Calculated properties

- c-silicon, substitutional palladium impurity, q = 0: DFT (r2SCAN) (remark: such values missed their lab check; the ground state's spin is unsure; one k-point can split like atoms by about 0.3 eV; the frozen core may make Si's shifts 10 to 20% too large) initial-state Si 2p ΔBE referenced to the defect-free host (1 atom, distance to defect center 2.3 Å, algebraic minimum over 2 nonequivalent sites at that distance) -0.47 eV, Si 2p BE(defective) − BE(pristine), initial state only, single atom, higher-valued of 2 kinds of site at 2.3 Å from the defect centre -0.12 eV, initial-state Si 2p ΔBE referenced to the defect-free host (1 atom, distance to defect center 2.4 Å, algebraic minimum over 2 nonequivalent sites at that distance) 0.32 eV, Si 2p BE(defective) − BE(pristine), initial state only, single atom, higher-valued of 2 kinds of site at 2.4 Å from the defect centre 0.38 eV, initial-state Si 2p ΔBE referenced to the defect-free host (1 atom, distance to defect center 3.6 Å, algebraic minimum over 2 nonequivalent sites at that distance) 0.01 eV, Si 2p BE(defective) − BE(pristine), initial state only, single atom, higher-valued of 2 kinds of site at 3.6 Å from the defect centre 0.09 eV
- quartz (silica) (space group No. 154), substitutional aluminum impurity at the silicon site adjacent to the hydrogen interstitial, q = 0: DFT (r2SCAN) (remark: such values missed their lab check) initial-state Si 2p ΔBE referenced to the defect-free host (1 atom, distance to defect center 3.9 Å, algebraic minimum over 2 nonequivalent sites at that distance) 0.20 eV, Si 2p BE(defective) − BE(pristine), initial state only, single atom, higher-valued of 2 kinds of site at 3.9 Å from the defect centre 0.28 eV
- 4H-SiC (space group P63mc), O on C's site next to P on Si's site, 4H polytype, charge +1, on the Si site with 4 C at 1.88 to 1.89 Å and the C site with 4 Si at 1.88 to 1.90 Å: DFT (r2SCAN) (remark: such values missed their lab check) initial-state Si 2p ΔBE referenced to the defect-free host (1 atom, distance to defect center 2.3 Å, algebraic minimum over 2 nonequivalent sites at that distance) 1.17 eV, Si 2p BE(defective) − BE(pristine), initial state only, 2-atom mean for the higher-valued of 2 kinds of site at 2.3 Å from the defect centre 1.26 eV, initial-state C 1s ΔBE referenced to the defect-free host (1 atom, distance to defect center 2.6 Å, algebraic minimum over 2 nonequivalent sites at that distance) 0.78 eV, C 1s BE(defective) − BE(pristine), initial state only, 2-atom mean for the higher-valued of 2 kinds of site at 2.6 Å from the defect centre 0.85 eV, initial-state C 1s BE shift vs. pristine bulk (one atom, 2.9 Å from defect center) 0.72 eV, initial-state C 1s BE shift vs. pristine bulk (one atom, 3.1 Å from defect center) 0.66 eV